Compound & Symmetry & Case & Theory & Remark & Result \\
\hline
non-crystalline In$_{2}$O$_{3}$ & - & O atom (bonded to 4 In; to 3 In without the defect; 3.34 Å from the defect) at an O vacancy holding two H (charge 0; as two H on metals; the missing O was bonded to 3 In; nearest metals In at 2.2 Å, In at 2.3 Å, In at 2.4 Å, In at 3.2 Å and In at 3.2 Å) & DFT-r2SCAN & such values missed their lab check; a learned potential made the glass & C_Q(¹⁷O) 2.43 MHz; η$_{Q}$ 0.71 \\
the reaction Ru(PhEt)(chd)* → Ru(PhEt)* + chd* on Ru(10-15) precovered with 11.8 H per nm² & - & 1.69 nm² cell, PhEt: ethylbenzene, chd: 1,3-cyclohexadiene & r²SCAN+rVV10//rev-vdW-DF2 & the same calculation in rev-vdW-DF2 missed its lab check on clean surfaces' barriers; the barrier may be far too high, as the top wasn't joined to the reactant; any barrier to entering the layer is left out; no saddle, as the path falls straight to the products & E$_{max}$(proposed path) − E(gas-phase reactant) -3.58 eV \\
Si(NH$_{2}$)$_{2}$(OH)-NHSiH$_{3}$ + H$_{3}$PO$_{4}$ reaction in water (Si–N bond breaking, silicon nitride cluster model) & - & 1 explicit waters beyond the reactants, c(etchant) = 1 mol/L, associative & ωB97M-V/SMD//B3LYP-D4 & this method missed its lab check & ΔG$_{PC}$ relative to isolated reactants (T = 25 °C) -55.0 kJ/mol \\
amorphous In-Ga-Zn oxide (In:Ga:Zn = 2:1:3) & - & O atom (bonded to 2 In and 1 Ga; 3.51 Å from the defect) at an O vacancy with one H 3.6 Å away (charge -1; as H on metal; the missing O was bonded to 1 In, 2 Ga and 1 Zn; the metals nearest to the vacant site are Ga at 1.3 Å, In at 1.7 Å, Zn at 2.7 Å, Ga at 3.1 Å and Zn at 3.3 Å) & HSE06 on r²SCAN geometries & such values missed their lab check; a learned potential made the glass; metals trap two of the electrons, and in HSE06 such forms are almost never as stable as charge +1 & C_Q(¹⁷O) 4.60 MHz \\
bare a-Al$_{2}$O$_{3}$ surface & - & Si atom (bonded to N and 3 C) of intact adsorbed SiMe3(NMe2), adsorbed at a surface density of 0.90 × 10¹⁴ per cm² & r²SCAN ΔSCF on r²SCAN+rVV10 geometries & its lab check passed, but had no case like this; one small patch, and a learned potential made the glass; at best metastable, as a reacted form is lower & Si 2p3/2 BE (vs. E$_{vac}$ of the adsorbate-free surface, one-point calibration to experiment) 106.92 eV \\
an O vacancy in amorphous In-Zn oxide (In:Zn = 2:1) & - & mean over sites & HISS + transition-state theory with r²SCAN prefactors & a learned potential made the glass; not checked against measurements; only 7 of 32 sites gave a value; in r2SCAN it would probably ionise first at most sites; a larger cell would probably lower r2SCAN's barrier at most sites & base-10 logarithm of the transition-state-theory rate (per second) for the lowest-barrier vacancy hop, q = 0, 100 °C -8.6; base-10 logarithm of the transition-state-theory rate (per second) for the lowest-barrier vacancy hop, q = 0, 250 °C -2.2; base-10 logarithm of the transition-state-theory rate (per second) for the lowest-barrier vacancy hop, q = 0, 400 °C 1.3 \\
α-cristobalite SiO$_{2}$(101) surface with 2.4 OSi(CH3)3 and 2.4 OH groups per nm² & - & C atom (in a molecule with no bond to the surface; bonded to 4 C; one of 2 alike) of intact adsorbed 2,2,6,6-tetramethyl-3,5-heptanedione (enol), adsorbed at a surface density of 0.61 × 10¹⁴ per cm² & HSE06 ΔSCF on r²SCAN+rVV10 geometries & its lab check passed, but had no case like this; one of several forms of this termination & C 1s BE (vs. E$_{vac}$ of the adsorbate-free surface, one-point calibration to experiment) 290.60 eV \\
amorphous In-Ga-Zn-O (In:Ga:Zn = 1:4:1) & - & Ga atom (bonded to 4 O at 1.83 to 1.91 Å) (the 3rd highest in coupling of 3 such), quenched, defect-free, sample ID 8 & LAK on r²SCAN geometries & such values missed their lab check; a learned potential made the glass & ⁷¹Ga quadrupolar coupling constant C_Q -20.0 MHz \\
Si-doped AlAs (F-43m, 3.4×10²⁰ cm⁻³, 1.56% of Al sites substituted) & - & periodic neutral impurities, r2SCAN lattice of the undoped host, spin-orbit coupling neglected & DFT-r2SCAN & not checked against measurements & ε$_{F}$ − ε$_{c}$ for rigid undoped-host bands at matched electron concentration 0.218 eV; Fermi-level DOS of the undoped crystal in the rigid-band approximation (RBA) at the same electron density n 2.6e+21 per eV per cm³ \\
SrF$_{2}$ (bulk) & Fm-3m & etch reaction SrF2(s) + 2 CH3OH(g) → Sr(OCH3)2(g) + 2 HF(g) & RPBE//r²SCAN+rVV10 & only r2SCAN+rVV10 has a lab check's verdict & net reaction energy per atom removed 4.75 eV \\
decomposition of surface-bound HCHO to surface-bound HCO and H on Si-terminated ZrSi$_{2}$(021) (c < a < b) & - & - & optB88-vdW//rev-vdW-DF2 & not checked against measurements & reaction energy with each species adsorbed separately 0.20 eV \\
amorphous Al$_{2}$O$_{3}$ capacitor with W(110) electrodes and 6.2 excess O atoms per nm² & - & W atom (bonded to 2 O at 2.06 to 2.14 Å, 1 N at 2.13 Å and 6 W at 2.69 to 3.24 Å; bonded to the added N; in the electrode's outer plane) at N on O's site (1.2 Å outside the electrode's outer plane) in a stack & LAK ΔSCF on r²SCAN geometries & atoms' shifts narrowly missed their lab check; one small model of the interface; the stack has a lower, rebuilt form & W 4f7/2 core-electron binding energy (CEBE) from the Fermi level, with one-line calibration to experiment 31.69 eV; W 4f binding energy shift with respect to the average peak position within the electrode without the defect 0.50 eV \\
pristine (10$\bar{1}$0) surface of wurtzite ZnO & - & ordered monolayer of the carboxylic acid C9H18O2 (R-COOH → RCOO* + H*, R = octyl, H* on a surface anion), packing density 3.98 molecules/nm², 2 per supercell & optB88-vdW on rev-vdW-DF2 geometries & this kind of calculation missed its lab check; such changes were mostly too negative & ΔWF upon coating (vacuum-level offset, band bending not included) -0.68 eV \\
ScF$_{3}$(100) slab at its fivefold-coordinated site & - & ligand transfer F* + CCl4 → Cl* + CFCl3, which hands Cl to a top Sc atom (originally bonded to 5 F), surface unit cell of 1.62 nm² & RPBE//r²SCAN+rVV10 & not checked against measurements & adsorption energy of the unreacted molecule (negative = exothermic) 0.20 eV; energy of reaction between the separated reactants and the separated products 0.10 eV; reaction energy with products still adsorbed, relative to the separated reactants 0.77 eV; desorption energy (E$_{des}$) of the gas-phase product -0.67 eV \\
Si(100)-(2×1), with one H on each dimer atom, then modified (added HCl: 1.7 per nm²) & - & recoil ejection of H from the surface, kick along the outward normal to the H atom, which has 1 H-Si bond to the surface and lies 0.56 Å below the highest atom, 1.18 nm² cell at 0 K, one trajectory after a recoil of 3.701 eV & r²SCAN molecular dynamics & - & height gained by the hydrogen atom after 2.14 fs 0.53 Å; height gained by the hydrogen atom after 4.95 fs 1.05 Å; height gained by the hydrogen atom after 9.2 fs 1.56 Å; height gained by the hydrogen atom after 15.3 fs 2.05 Å \\
an O vacancy in amorphous In-Ga-Zn oxide (In:Ga:Zn = 3:2:1) & - & 174-atom sample no. 6 & HSE06 (relaxed in HSE06) + transition-state theory with r²SCAN prefactors & a learned potential made the glass; not checked against measurements; corrected for the glass's own relaxation & activation energy for defect diffusion (charge +2, 100–400 °C) 1.75 eV; log10 of the Arrhenius prefactor of the diffusivity in cm²/s for charge +2 between 100 and 400 °C 1.2 \\
m-hafnium dioxide & - & niobium-on-hafnium substitution next to a missing oxygen atom, charge 0, spin 1/2, on the O site with 4 Hf at a mean 2.20 Å, about C1 symmetry, nucleus: Hf with 6 O at 2.06 to 2.19 Å, 3.35 Å from the atom with the most spin & r²SCAN on HSE06 geometries & - & net spin within the atom's Voronoi cell -0.003 electrons \\
shorted capacitor of wurtzite Al0.67Sc0.33N (0001) on Pt(111) and under Ti(0001) & - & 8 cation planes thick, ordered alloy with zigzag chains of the rarer cation, fcc Pt and hcp Ti strained to fit the film, single domain, polarized away from the top interface & r²SCAN+rVV10 & not checked against measurements; an electrode reconstructed; an interface reacted & zero-field OOP polarization of the mid-film geometry (layered-hexagonal ref.) 113.5 μC/cm²; electric flux density at the center of the film 116.9 μC/cm²; mid-film strain along the film normal, referenced to bulk with identical in-plane lattice constants 0.8 % \\
GaSb (F-43m) with Mg on 6.25% of the Ga sites (1.1×10²¹ cm⁻³) & - & periodic array of neutral dopants, at the undoped r2SCAN+rVV10 lattice, no spin-orbit coupling & LAK on r²SCAN geometries & not checked against measurements & change in VBM energy due to doping, with the host atom cores as reference 0.095 eV; unfolded spectral weight of the valence band maximum 97 %; percentage contribution of magnesium to the valence band maximum (VBM) 0.6 %; E$_{C}$(doped) − E$_{C}$(undoped) with the host cores aligned 0.148 eV; remaining spectral weight at the bottom of the conduction band 85 %; proportion of the CBM wavefunction residing on Mg 0.2 % \\
missing N atom near the interface of a Si$_{3}$N$_{4}$ film on GaN(1$\bar{1}$00) & - & d = 1.3 Å from interface 2 into a-Si$_{3}$N$_{4}$, local coordination 3 × Si & DFT-HSE06 & one site in one model; a metastable level; the defect moves or rebonds away from this site; not converged with the cell's size; this method missed its lab check & E$_{t}$ − E$_{v}$ (+3/+2), GaN 1.96 eV; thermodynamic transition level (+3/+2), energy below the conduction band edge of GaN 1.25 eV; (+3/+2) charge transition level above the a-Si$_{3}$N$_{4}$ VBM 0.96 eV; E$_{CBM}$(a-Si$_{3}$N$_{4}$) − ε(+3/+2) 3.48 eV; E$_{t}$ − E$_{v}$ (+2/+1), GaN 1.86 eV; thermodynamic transition level (+2/+1), energy below the conduction band edge of GaN 1.35 eV \\
Cl on O's site in amorphous Ga-Zn oxide (Ga:Zn = 1:2) & - & mean over sites, Fermi level at the conduction band minimum, against ½Cl2 and ½O2 & DFT-HSE06 & a learned potential made the glass; not checked against measurements & energy required to form the defect in charge state +1 1.94 eV \\
a shorted capacitor of polar (Pca21) Hf0.5Zr0.5O2 (001) between O-ended RuO2(100) electrodes & - & 8 cation planes thick, ordered alloy, rutile RuO2 strained to fit the film, abrupt single-domain model, polarization counted from cubic fluorite, with 1/2 O added for each outermost cation at its top interface, polarized toward the top interface, planes counted from the interface that the polarization points away from & r²SCAN+rVV10 & not checked against measurements & g(E$_{F}$) for cation layer 7 0.0030 per eV per cation; g(E$_{F}$) for cation layer 8 0.048 per eV per cation \\
zinc(II) selenide & - & hydrogen-on-selenium substitution, q = +1, H relaxed off-site, no electron–phonon scattering, defect density 1e20 cm⁻³ & HSE06 (partly with r²SCAN force constants) + T-matrix and Boltzmann transport & the same calculation in r2SCAN missed its lab check on dopants that give free carriers; the defect's scattering is probably a little low & κ$_{L}$ (300 K, defect IFC perturbation only) 9.11 W/(m K) \\
Sn–N bond scission in SnF$_{3}$-NHSn(OH)$_{3}$ (oxidized Sn nitride surface cluster) by aqueous HF in the presence of H$_{3}$O⁺ & - & 3 more waters included explicitly, 1 mol dm⁻³ etchant with its components already associated, metal first takes up the new ligand & ωB97M-V/C-PCM//B3LYP-D4 & this method missed its lab check; includes the metal's uptake of water; the metal may hold too few waters; forms with a further bridge, which can be much lower, were left out & reactant-complex free energy at 25 °C, referenced to the free reactants -190.8 kJ/mol; Gibbs free energy of the first transition state (Sn-F bond formation and 2 H transfers) relative to the separated reactants at 25 °C -136.5 kJ/mol; free energy at 25 °C of the intermediate with the bond unbroken and a new non-aqua ligand on the metal centre, relative to the isolated reactants -212.6 kJ/mol; ΔG$_{TS2}$ (Sn-N breaking + H transfer, T = 25 °C, relative to the free reactants) -138.6 kJ/mol; ΔG$_{PC}$ relative to isolated reactants (T = 25 °C) -254.2 kJ/mol \\